Within HSE06 on r2SCAN geometries, a Zn atom (bonded to 4 O at 1.87 to 2.14 Å) in InGaZnO4 (amorphous, low density, 5.24 g/cm³) (pristine structure from quench run 3) (remark: such values missed their lab check; a learned potential made the glass) is found to have a quadrupole coupling C_Q of ⁶⁷Zn of 30.2 MHz.